Relaxed structures from a DFT study of these cases:
- P on Si's site with added H near the interface of nitrided SiO2 on the polar faces of 4H-SiC
- P on Si's site near the interface of nitrided SiO2 on the polar faces of 4H-SiC

They can include metastable forms and reference structures, such as a clean host or a free molecule. Learned potentials proposed many of the starting structures, and made any amorphous part.

A periodic cell (C83H4N13O62PSi121, charge +1, net moment 1 μB), relaxed in r2SCAN:
284
Lattice="11.0972 0 0 -0.4268 11.089 0 -0.4669 -0.38 26.8402" pbc="T T T"
C 7.987 0.702 0.545
C 2.028 2.059 0.713
C 3.288 7.288 0.693
C 0.21 7.948 0.685
C 10.131 2.939 0.796
C 6.344 6.514 0.754
N 5.007 1.377 0.925
C 1.218 5.058 0.864
N 8.377 8.786 0.888
N 5.408 9.566 0.867
N 2.452 10.25 0.943
N 10.545 10.971 0.898
N 7.097 3.607 0.974
N 4.195 4.284 0.974
N 9.252 5.823 1.009
Si 7.106 10.008 1.249
Si 9.73 1.136 1.303
Si 6.683 1.902 1.348
Si 5.03 7.852 1.274
Si 1.996 8.551 1.327
Si 10.048 9.289 1.29
Si 1.579 0.325 1.355
Si 3.759 2.588 1.357
Si 0.766 3.331 1.421
Si 8.779 4.135 1.427
Si 5.844 4.776 1.433
Si 2.947 5.515 1.423
Si 8.051 7.076 1.4
Si 4.141 10.758 1.356
Si -0.156 6.249 1.463
C 1.58 0.378 3.25
C 9.686 1.133 3.213
C 6.712 1.856 3.244
C 4.996 7.772 3.197
C 1.995 8.497 3.229
C 10.128 9.238 3.21
C 7.131 10.028 3.185
C 4.145 10.733 3.249
C 3.715 2.591 3.259
C 0.748 3.333 3.292
C 8.834 4.087 3.3
C 5.858 4.827 3.304
C 2.885 5.563 3.295
C -0.117 6.286 3.318
C 7.983 7.056 3.279
Si 8.84 10.486 3.839
Si 6.279 0.14 3.872
Si 3.29 0.869 3.884
Si 0.302 1.605 3.877
Si 8.409 2.352 3.884
Si 5.428 3.089 3.896
Si 2.456 3.828 3.908
Si 10.55 4.559 3.917
Si 7.559 5.328 3.917
Si 4.586 6.062 3.9
Si 1.594 6.786 3.902
Si 9.692 7.538 3.9
Si 6.702 8.297 3.854
Si 3.713 9.005 3.856
Si 0.724 9.737 3.865
C 6.279 0.137 5.781
C 3.294 0.873 5.785
C 0.302 1.607 5.776
C 8.415 2.35 5.784
C 5.434 3.092 5.792
C 2.45 3.834 5.799
C 10.553 4.566 5.803
C 7.561 5.324 5.804
C 4.583 6.063 5.793
C 1.591 6.79 5.798
C 9.691 7.536 5.793
C 6.698 8.282 5.769
C 3.715 9.003 5.771
C 0.73 9.735 5.77
C 8.839 10.479 5.754
Si 1.585 0.37 6.377
Si 9.692 1.109 6.384
Si 6.71 1.859 6.409
Si 3.729 2.6 6.406
Si 0.74 3.333 6.402
Si 8.836 4.084 6.401
Si 5.855 4.824 6.415
Si 2.88 5.564 6.408
Si -0.125 6.302 6.401
Si 7.981 7.05 6.412
Si 4.998 7.783 6.409
Si 2.012 8.513 6.41
Si 10.12 9.258 6.4
Si 7.131 9.997 6.398
Si 4.145 10.729 6.399
C 1.588 0.366 8.268
C 9.694 1.105 8.275
C 6.712 1.863 8.307
C 3.732 2.602 8.3
C 0.741 3.333 8.298
C 8.831 4.089 8.28
C 5.85 4.822 8.311
C 2.881 5.564 8.294
C -0.129 6.305 8.284
C 7.985 7.046 8.313
C 4.997 7.779 8.308
C 2.01 8.514 8.322
C 10.124 9.263 8.309
C 7.13 9.995 8.301
C 4.144 10.729 8.309
Si -0.107 -0.101 8.906
Si 7.991 0.628 8.929
Si 5.005 1.368 8.934
Si 2.034 2.071 8.874
Si 10.094 2.84 8.864
Si 7.134 3.595 8.933
Si 4.147 4.33 8.944
Si 1.169 5.095 8.886
Si 9.271 5.805 8.929
Si 6.276 6.548 8.941
Si 3.294 7.281 8.95
Si 0.294 8.016 8.937
Si 8.414 8.774 8.935
Si 5.424 9.495 8.939
Si 2.433 10.242 8.921
C 10.086 2.84 10.719
C -0.06 -0.069 10.846
C 8.005 0.631 10.833
C 5.006 1.371 10.835
C 2.036 2.013 10.772
C 7.141 3.6 10.832
C 1.174 5.095 10.752
C 9.274 5.802 10.838
C 6.277 6.549 10.842
C 0.279 7.992 10.846
C 8.421 8.791 10.835
C 5.409 9.489 10.846
C 4.141 4.326 10.857
C 3.284 7.28 10.863
C 2.407 10.275 10.865
Si 0.723 3.334 11.159
Si 6.714 1.879 11.448
Si 8.864 4.07 11.445
Si 7.995 7.051 11.443
P 1.595 0.384 11.489
Si 9.71 1.162 11.451
Si 3.724 2.598 11.473
Si 5.868 4.824 11.485
Si 2.847 5.544 11.497
Si -0.12 6.26 11.496
Si 4.99 7.754 11.5
Si 1.976 8.488 11.497
Si 10.133 9.271 11.492
Si 7.122 10.003 11.462
Si 4.161 10.742 11.47
H 0.725 9.657 12.215
C 0.739 3.334 12.882
C 9.729 1.172 13.346
C 6.689 1.887 13.316
C 8.001 7.059 13.308
C 7.107 10.012 13.348
C 1.6 0.432 13.436
C 3.697 2.616 13.372
C 8.905 4.052 13.366
C 5.908 4.835 13.4
C 2.83 5.502 13.436
C 4.974 7.725 13.423
C 1.988 8.466 13.393
C 10.09 9.311 13.414
C 4.141 10.715 13.354
C -0.123 6.252 13.454
Si 0.35 1.854 13.901
Si 8.405 2.364 13.943
Si 2.22 3.737 13.899
Si -0.373 4.386 13.914
Si 7.665 5.334 13.938
Si 3.699 8.985 13.946
Si 6.26 0.166 13.96
Si 3.357 0.899 14
Si 5.432 3.134 14.004
Si 9.673 7.574 13.977
Si 6.704 8.265 13.984
Si 8.792 10.559 13.967
Si 4.557 5.965 14.069
Si 1.572 6.721 14.109
Si 0.716 9.728 14.079
C 0.748 3.289 15.205
O 7.961 5.458 15.549
H 6.716 8.261 15.465
O 3.622 0.969 15.625
O 8.385 2.196 15.579
O 3.492 8.958 15.565
O 8.541 10.747 15.596
N 6.29 0.416 15.699
O 4.553 5.684 15.706
N 9.509 7.782 15.683
N 5.367 3.106 15.76
N 0.742 9.446 15.825
N 1.64 6.806 15.878
Si 7.911 0.763 16.218
Si 5.042 1.468 16.306
H 0.734 3.253 16.294
Si 2.141 8.45 16.315
Si 8.992 6.325 16.452
O 10.37 5.453 16.704
Si -0.622 8.79 16.714
Si 5.013 4.502 16.751
Si 0.618 6.266 17.2
O 6.132 5.178 17.718
O 0.039 7.7 17.73
O 7.899 0.878 17.791
O 3.914 3.937 17.841
O 8.228 6.778 17.768
O 2.598 8.439 17.838
O 9.758 9.705 17.833
O 4.885 1.517 17.916
Si 6.878 6.353 18.542
O 1.167 5.665 18.619
O 5.958 7.679 18.699
O 0.286 0.655 18.832
Si 3.99 2.598 18.772
O 2.508 2.003 18.984
Si 10.012 10.48 19.231
Si 7.616 0.39 19.302
O 6.026 10.343 19.341
Si 2.472 8.864 19.382
O 2.081 10.433 19.387
Si 1.721 0.748 19.588
O 9.003 -0.235 19.798
Si 5.539 8.837 19.759
O 7.439 5.808 19.945
Si 0.686 6.379 20.043
O 3.949 8.775 20.013
O 10.145 6.218 20.12
O 1.431 7.842 20.102
O 7.41 1.743 20.154
O 4.636 2.815 20.224
O -0.376 9.809 20.562
Si 8.81 5.524 20.765
O 8.931 3.897 20.881
O 1.409 0.867 21.185
O 6.236 8.44 21.154
Si 7.921 2.715 21.36
O 1.199 5.65 21.398
Si 5.13 2.621 21.751
Si 0.207 10.669 21.838
O 6.549 3.389 21.921
O 5.436 1.076 22.155
O 8.577 6.154 22.224
O 7.587 10.431 22.161
O 8.656 1.837 22.51
Si 6.604 9.206 22.513
O 10.521 0.032 22.782
O 3.979 3.124 22.751
O 1.263 9.898 22.798
Si 8.967 0.325 23.007
Si 1.297 5.782 23.003
O 5.301 9.808 23.251
O 2.354 6.921 23.444
Si 5.274 0.238 23.532
Si 7.73 6.618 23.499
O 7.338 8.172 23.469
O 1.829 4.373 23.561
O 6.398 5.711 23.664
O -0.097 6.132 23.731
O 3.713 0.228 23.867
Si 3.185 3.662 24.041
Si 2.035 10.354 24.157
O 8.618 0.007 24.574
O 4.593 7.318 24.708
O 6.134 0.868 24.777
O 4.202 4.679 24.784
Si 5.3 5.861 24.829
O 8.635 6.533 24.816
Si 2.995 7.524 24.791
O 2.574 9.058 24.935
O 1.503 0.127 25.125
O 2.652 2.531 25.071
Si 10.127 6.051 25.091
O -0.054 2.156 25.205
O 8.267 2.367 25.349
Si 7.596 0.866 25.508
O 9.985 4.469 25.461
Si 1.424 1.65 25.674
Si 9.734 2.91 25.814
O 2.524 6.7 26.119
O -0.285 7.143 26.119
O 6.138 5.855 26.208
H 0.794 4.685 26.614

A periodic cell (C83H4N13O62PSi121, charge +1, net moment 1 μB), relaxed in r2SCAN:
284
Lattice="11.0972 0 0 -0.4268 11.089 0 -0.4669 -0.38 26.8402" pbc="T T T"
C 7.985 0.702 0.546
C 2.027 2.059 0.714
C 3.286 7.288 0.693
C 0.209 7.948 0.685
C 10.13 2.939 0.797
C 6.342 6.514 0.754
N 5.006 1.377 0.926
C 1.216 5.058 0.865
N 8.375 8.786 0.889
N 5.406 9.566 0.868
N 2.45 10.25 0.944
N 10.544 10.971 0.899
N 7.095 3.607 0.975
N 4.194 4.284 0.975
N 9.251 5.823 1.01
Si 9.729 1.135 1.304
Si 6.682 1.902 1.349
Si 5.028 7.852 1.275
Si 1.994 8.551 1.328
Si 10.046 9.288 1.291
Si 7.104 10.008 1.25
Si 1.577 0.325 1.356
Si 3.757 2.588 1.358
Si 0.764 3.331 1.422
Si 8.778 4.135 1.428
Si 5.843 4.776 1.433
Si 2.945 5.515 1.423
Si 8.049 7.076 1.4
Si 4.14 10.758 1.357
Si -0.157 6.249 1.463
C 9.684 1.133 3.214
C 6.71 1.856 3.245
C 4.994 7.773 3.198
C 1.993 8.497 3.23
C 10.126 9.239 3.21
C 7.129 10.028 3.187
C 4.143 10.733 3.25
C 1.578 0.378 3.251
C 3.713 2.591 3.26
C 0.747 3.334 3.293
C 8.832 4.087 3.3
C 5.857 4.827 3.304
C 2.883 5.564 3.296
C -0.118 6.287 3.319
C 7.98 7.057 3.279
Si 8.838 10.486 3.84
Si 6.277 0.139 3.874
Si 3.288 0.869 3.885
Si 0.3 1.605 3.879
Si 8.408 2.352 3.886
Si 5.427 3.089 3.895
Si 2.454 3.829 3.908
Si 10.548 4.56 3.918
Si 7.558 5.328 3.917
Si 4.585 6.063 3.9
Si 1.592 6.787 3.903
Si 9.69 7.538 3.9
Si 6.7 8.297 3.855
Si 3.711 9.005 3.858
Si 0.722 9.738 3.866
C 6.276 0.137 5.784
C 3.291 0.874 5.786
C 0.301 1.608 5.778
C 8.414 2.35 5.786
C 5.433 3.093 5.791
C 2.449 3.835 5.799
C 10.551 4.568 5.804
C 7.559 5.324 5.803
C 4.582 6.064 5.793
C 1.589 6.792 5.8
C 9.689 7.536 5.792
C 6.696 8.282 5.77
C 3.712 9.004 5.774
C 0.727 9.736 5.771
C 8.836 10.48 5.755
Si 1.582 0.37 6.379
Si 9.691 1.109 6.386
Si 6.708 1.859 6.411
Si 3.729 2.601 6.403
Si 0.738 3.335 6.401
Si 8.834 4.084 6.4
Si 5.853 4.824 6.415
Si 2.879 5.565 6.407
Si -0.127 6.304 6.403
Si 7.979 7.05 6.411
Si 4.996 7.784 6.41
Si 2.009 8.515 6.414
Si 10.117 9.257 6.4
Si 7.128 9.998 6.399
Si 4.141 10.729 6.405
C 1.585 0.366 8.27
C 9.694 1.103 8.279
C 6.71 1.862 8.309
C 3.734 2.604 8.295
C 0.74 3.336 8.298
C 8.829 4.09 8.279
C 5.849 4.822 8.311
C 2.881 5.567 8.293
C -0.132 6.309 8.287
C 7.982 7.046 8.312
C 4.994 7.78 8.309
C 2.006 8.517 8.327
C 10.12 9.259 8.306
C 7.127 9.996 8.302
C 4.137 10.729 8.316
Si -0.11 -0.109 8.908
Si 7.989 0.628 8.933
Si 5.004 1.368 8.935
Si 2.037 2.073 8.865
Si 10.091 2.84 8.861
Si 7.132 3.594 8.933
Si 4.146 4.331 8.941
Si 1.168 5.103 8.881
Si 9.268 5.806 8.929
Si 6.273 6.548 8.941
Si 0.292 8.02 8.946
Si 8.41 8.773 8.934
Si 5.42 9.496 8.942
Si 2.425 10.244 8.938
Si 3.292 7.284 8.951
C 10.085 2.847 10.715
C 1.175 5.116 10.747
C -0.062 -0.108 10.844
C 8.006 0.632 10.836
C 5.005 1.369 10.837
C 2.052 2.029 10.756
C 7.139 3.599 10.834
C 9.272 5.803 10.838
C 6.273 6.548 10.842
C 8.416 8.788 10.835
C 5.404 9.491 10.848
C 4.14 4.329 10.857
C 3.279 7.288 10.864
C 0.279 8.012 10.863
C 2.38 10.277 10.888
Si 0.729 3.361 11.134
Si 6.715 1.875 11.449
Si 8.861 4.07 11.444
Si 7.99 7.05 11.442
P 1.565 0.417 11.503
Si 9.726 1.155 11.459
Si 3.73 2.599 11.471
Si 5.867 4.824 11.484
Si 2.848 5.551 11.494
Si -0.123 6.273 11.495
Si 4.987 7.756 11.499
Si 1.973 8.494 11.499
Si 10.12 9.26 11.488
Si 7.119 10.004 11.462
Si 4.146 10.741 11.473
H 0.396 1.737 12.157
C 0.745 3.36 12.876
C 6.684 1.882 13.319
C 7.997 7.058 13.307
C 9.706 1.161 13.365
C 3.695 2.606 13.374
C 8.899 4.046 13.37
C 5.905 4.831 13.4
C 2.828 5.5 13.434
C 4.968 7.721 13.422
C 1.971 8.477 13.376
C 10.111 9.31 13.391
C 7.108 10.005 13.35
C 4.144 10.708 13.356
C 1.612 0.395 13.455
C -0.127 6.249 13.453
Si 0.345 1.831 13.91
Si 2.233 3.734 13.903
Si -0.388 4.389 13.921
Si 7.661 5.333 13.937
Si 3.687 8.979 13.94
Si 6.26 0.159 13.961
Si 3.362 0.884 14.007
Si 8.395 2.358 13.951
Si 5.43 3.129 14.005
Si 9.672 7.58 13.971
Si 6.697 8.26 13.985
Si 8.794 10.543 13.968
Si 4.556 5.962 14.068
Si 1.57 6.728 14.099
Si 0.718 9.713 14.074
C 0.754 3.298 15.2
O 7.957 5.457 15.548
H 6.709 8.255 15.465
O 3.628 0.968 15.631
O 8.385 2.189 15.587
O 3.486 8.953 15.56
O 8.545 10.732 15.6
N 6.294 0.409 15.701
O 4.548 5.678 15.705
N 9.502 7.785 15.677
N 5.369 3.103 15.761
N 0.736 9.44 15.817
N 1.639 6.805 15.871
Si 7.915 0.75 16.22
Si 5.049 1.464 16.31
H 0.74 3.262 16.289
Si 2.138 8.448 16.311
Si 8.989 6.326 16.447
O 10.369 5.452 16.689
Si -0.626 8.789 16.71
Si 5.013 4.499 16.751
Si 0.617 6.264 17.192
O 6.132 5.177 17.715
O 0.033 7.695 17.724
O 7.904 0.865 17.794
O 3.916 3.933 17.842
O 8.23 6.775 17.767
O 2.591 8.442 17.834
O 9.762 9.704 17.834
O 4.891 1.515 17.92
Si 6.879 6.35 18.541
O 1.163 5.662 18.612
O 5.961 7.676 18.7
O 0.286 0.654 18.835
Si 3.994 2.595 18.774
O 2.511 1.999 18.987
Si 10.014 10.476 19.233
Si 7.618 0.383 19.305
O 6.025 10.339 19.344
Si 2.47 8.862 19.38
O 2.083 10.431 19.393
Si 1.722 0.746 19.592
O 9.004 -0.245 19.803
Si 5.538 8.832 19.76
O 7.44 5.802 19.943
Si 0.685 6.375 20.038
O 3.948 8.768 20.009
O 10.144 6.213 20.117
O 1.428 7.838 20.096
O 7.414 1.737 20.155
O 4.639 2.814 20.226
O -0.372 9.806 20.564
Si 8.81 5.52 20.764
O 8.933 3.893 20.881
O 1.408 0.866 21.189
O 6.231 8.436 21.157
Si 7.924 2.71 21.361
O 1.198 5.648 21.395
Si 5.133 2.617 21.753
Si 0.207 10.665 21.841
O 6.552 3.384 21.923
O 5.437 1.071 22.155
O 8.576 6.15 22.223
O 7.584 10.428 22.164
O 8.66 1.832 22.51
Si 6.602 9.203 22.516
O 10.52 0.023 22.785
O 3.983 3.119 22.755
O 1.265 9.896 22.799
Si 8.967 0.32 23.009
Si 1.297 5.779 23
O 5.3 9.805 23.255
O 2.353 6.919 23.443
Si 5.275 0.235 23.534
Si 7.73 6.614 23.498
O 7.338 8.168 23.469
O 1.831 4.37 23.555
O 6.397 5.707 23.664
O -0.097 6.128 23.731
O 3.713 0.227 23.869
Si 3.186 3.66 24.042
Si 2.036 10.353 24.159
O 8.617 0.004 24.576
O 4.592 7.316 24.706
O 6.134 0.866 24.778
O 4.202 4.677 24.785
Si 5.299 5.859 24.829
O 8.636 6.53 24.815
Si 2.994 7.522 24.79
O 2.575 9.056 24.936
O 1.503 0.126 25.126
O 2.65 2.531 25.072
Si 10.127 6.049 25.091
O -0.056 2.154 25.206
O 8.266 2.366 25.349
Si 7.596 0.864 25.51
O 9.985 4.467 25.462
Si 1.423 1.649 25.675
Si 9.733 2.909 25.815
O 2.524 6.698 26.119
O -0.286 7.142 26.119
O 6.136 5.855 26.208
H 0.793 4.684 26.615

A periodic cell (C83H4N13O62PSi121, charge +2), relaxed in r2SCAN:
284
Lattice="11.0972 0 0 -0.4268 11.089 0 -0.4669 -0.38 26.8402" pbc="T T T"
C 7.979 0.709 0.541
C 2.018 2.065 0.716
C 3.279 7.294 0.689
C 0.202 7.956 0.681
C 10.123 2.947 0.795
C 6.337 6.521 0.753
N 4.998 1.385 0.923
C 1.21 5.065 0.863
N 8.367 8.793 0.886
N 5.399 9.574 0.865
N 2.443 10.257 0.943
N 10.536 10.978 0.898
N 7.087 3.615 0.974
N 4.186 4.291 0.976
N 9.243 5.831 1.01
Si 7.097 10.016 1.239
Si 1.569 0.332 1.347
Si 9.72 1.144 1.295
Si 6.675 1.909 1.338
Si 3.749 2.596 1.349
Si 5.021 7.859 1.265
Si 1.988 8.557 1.319
Si 10.039 9.295 1.281
Si 4.133 10.765 1.347
Si 0.757 3.339 1.415
Si 8.77 4.142 1.42
Si 5.835 4.785 1.428
Si 2.939 5.522 1.417
Si 8.042 7.083 1.395
Si -0.164 6.257 1.455
C 1.57 0.384 3.248
C 9.675 1.141 3.21
C 6.702 1.864 3.241
C 4.987 7.779 3.195
C 1.987 8.502 3.226
C 10.117 9.245 3.206
C 7.121 10.035 3.182
C 4.137 10.739 3.245
C 3.707 2.599 3.257
C 0.738 3.343 3.291
C 8.823 4.096 3.297
C 5.848 4.835 3.303
C 2.876 5.57 3.294
C -0.126 6.294 3.315
C 7.972 7.064 3.279
Si 6.691 8.305 3.848
Si 3.705 9.011 3.846
Si 8.829 10.493 3.829
Si 6.271 0.147 3.863
Si 3.283 0.877 3.87
Si 0.29 1.613 3.863
Si 8.398 2.361 3.875
Si 5.42 3.097 3.887
Si 2.447 3.837 3.899
Si 10.538 4.569 3.908
Si 7.549 5.336 3.913
Si 4.577 6.071 3.896
Si 1.584 6.791 3.893
Si 9.682 7.543 3.892
Si 0.714 9.742 3.851
C 6.272 0.146 5.778
C 3.287 0.881 5.777
C 0.289 1.617 5.767
C 8.402 2.361 5.781
C 5.427 3.102 5.79
C 2.441 3.842 5.796
C 10.538 4.578 5.799
C 7.548 5.332 5.805
C 4.572 6.071 5.796
C 1.579 6.794 5.796
C 9.679 7.54 5.79
C 6.687 8.29 5.771
C 3.705 9.011 5.769
C 0.718 9.739 5.762
C 8.827 10.487 5.75
Si 1.574 0.377 6.339
Si 9.676 1.12 6.363
Si 6.7 1.867 6.405
Si 3.724 2.61 6.386
Si 0.725 3.347 6.378
Si 8.823 4.093 6.395
Si 5.844 4.833 6.414
Si 2.87 5.571 6.406
Si -0.136 6.31 6.398
Si 7.968 7.057 6.409
Si 4.988 7.791 6.408
Si 2.002 8.515 6.39
Si 10.106 9.259 6.379
Si 7.12 10.004 6.395
Si 4.141 10.736 6.381
C 1.577 0.376 8.245
C 9.675 1.119 8.264
C 6.7 1.87 8.311
C 3.73 2.613 8.291
C 0.722 3.351 8.282
C 8.819 4.098 8.28
C 5.838 4.83 8.317
C 2.869 5.571 8.302
C -0.14 6.315 8.289
C 7.972 7.054 8.316
C 4.984 7.788 8.316
C 1.997 8.512 8.312
C 10.108 9.258 8.296
C 7.119 10.003 8.307
C 4.143 10.739 8.303
Si -0.145 -0.104 8.826
Si 2.022 2.112 8.791
Si 2.441 10.23 8.846
Si 7.976 0.635 8.932
Si 4.997 1.377 8.935
Si 10.08 2.853 8.856
Si 7.122 3.604 8.935
Si 4.138 4.34 8.95
Si 1.157 5.107 8.89
Si 9.257 5.815 8.93
Si 6.264 6.556 8.946
Si 0.283 8.023 8.939
Si 8.399 8.778 8.938
Si 5.416 9.501 8.948
Si 3.285 7.286 8.956
C 2.031 2.035 10.726
C 10.078 2.848 10.717
C -0.069 -0.083 10.807
C 8.007 0.64 10.841
C 4.997 1.377 10.846
C 7.13 3.608 10.836
C 1.159 5.093 10.763
C 9.263 5.812 10.839
C 6.262 6.559 10.85
C 8.419 8.802 10.845
C 2.394 10.264 10.843
C 4.124 4.324 10.871
C 3.263 7.295 10.876
C 0.274 8.017 10.86
C 5.393 9.504 10.863
P 1.591 0.39 11.03
Si 0.695 3.344 11.181
Si 8.85 4.082 11.448
Si 9.708 1.182 11.461
Si 6.713 1.888 11.46
Si 3.732 2.596 11.508
Si 5.857 4.831 11.494
Si 2.834 5.549 11.511
Si -0.134 6.272 11.5
Si 7.982 7.058 11.453
Si 4.976 7.764 11.517
Si 1.952 8.482 11.521
Si 10.127 9.256 11.504
Si 7.116 10.013 11.478
Si 4.156 10.763 11.502
H 1.548 0.401 12.791
C 0.752 3.287 12.908
C 9.74 1.175 13.35
C 6.687 1.892 13.327
C 7.993 7.068 13.316
C 3.678 2.603 13.416
C 8.902 4.058 13.364
C 5.898 4.84 13.402
C 2.819 5.513 13.441
C -0.13 6.26 13.446
C 4.96 7.734 13.436
C 1.954 8.511 13.4
C 10.126 9.325 13.41
C 7.109 10.018 13.363
C 4.115 10.729 13.395
C 1.568 0.437 13.939
Si 8.408 2.368 13.946
Si 2.211 3.753 13.925
Si -0.378 4.403 13.909
Si 7.656 5.339 13.943
Si 6.266 0.173 13.987
Si 0.32 1.885 14.042
Si 5.437 3.141 14.028
Si 9.668 7.582 13.989
Si 6.694 8.27 13.999
Si 3.675 8.985 13.972
Si 8.806 10.558 13.971
Si 4.549 5.97 14.08
Si 1.559 6.729 14.119
Si 3.372 0.909 14.158
Si 0.7 9.703 14.211
C 0.712 3.371 15.238
H 6.708 8.267 15.479
O 8.431 2.192 15.579
O 7.939 5.449 15.552
O 3.465 8.933 15.588
O 8.595 10.743 15.602
N 6.348 0.424 15.721
O 3.717 0.995 15.749
O 4.543 5.683 15.711
N 9.5 7.767 15.694
N 5.424 3.129 15.777
N 1.624 6.762 15.888
N 0.734 9.368 15.915
Si 7.971 0.759 16.234
H 0.682 3.39 16.325
Si 5.147 1.501 16.374
Si 2.145 8.383 16.367
Si 8.975 6.307 16.461
O 10.344 5.424 16.705
Si 5.018 4.514 16.768
Si 10.453 8.737 16.778
Si 0.6 6.214 17.22
O 6.123 5.195 17.736
O 7.953 0.88 17.804
O 3.912 3.927 17.833
O 8.221 6.777 17.773
O 0.013 7.635 17.774
O 2.631 8.322 17.873
O 9.732 9.662 17.878
O 5.016 1.574 17.981
O 1.157 5.612 18.632
Si 6.874 6.367 18.563
O 5.958 7.694 18.702
O 0.299 0.627 18.82
Si 4.019 2.604 18.791
O 2.56 1.936 18.936
Si 7.63 0.401 19.316
O 2.071 10.373 19.332
O 6.04 10.352 19.335
Si 10.014 10.47 19.256
Si 2.486 8.814 19.401
Si 1.747 0.704 19.557
O 9.017 -0.213 19.828
Si 5.551 8.85 19.769
O 7.437 5.821 19.96
O 3.963 8.782 20.04
O 10.146 6.206 20.133
Si 0.687 6.343 20.058
O 1.442 7.801 20.123
O 7.4 1.753 20.159
O 4.603 2.864 20.257
O -0.369 9.797 20.579
Si 8.807 5.524 20.779
O 8.924 3.898 20.884
O 1.458 0.836 21.157
O 6.264 8.452 21.153
Si 7.914 2.721 21.37
O 1.197 5.611 21.411
Si 5.121 2.638 21.772
Si 0.226 10.671 21.84
O 6.545 3.396 21.935
O 5.419 1.085 22.152
O 8.575 6.151 22.238
O 7.608 10.432 22.178
O 8.65 1.845 22.518
Si 6.616 9.213 22.52
O 10.544 0.072 22.771
O 3.979 3.133 22.785
O 1.267 9.897 22.81
Si 8.986 0.338 23.011
Si 1.295 5.775 23.014
O 5.305 9.814 23.24
O 2.355 6.918 23.442
Si 5.272 0.241 23.527
Si 7.723 6.62 23.507
O 7.334 8.174 23.482
O 1.821 4.375 23.599
O 6.389 5.714 23.668
O -0.1 6.142 23.732
O 3.716 0.225 23.885
Si 3.183 3.669 24.07
Si 2.035 10.354 24.169
O 8.642 0.023 24.582
O 4.588 7.325 24.724
O 6.141 0.869 24.769
O 4.198 4.687 24.813
Si 5.296 5.867 24.835
O 8.627 6.533 24.826
Si 2.989 7.524 24.791
O 2.565 9.055 24.949
O 1.5 0.128 25.136
O 2.655 2.532 25.095
Si 10.122 6.058 25.088
O -0.06 2.16 25.207
O 8.259 2.382 25.351
Si 7.6 0.875 25.498
O 9.988 4.477 25.467
Si 1.417 1.653 25.675
Si 9.729 2.919 25.808
O 2.512 6.697 26.119
O -0.29 7.151 26.119
O 6.143 5.863 26.212
H 0.788 4.692 26.613
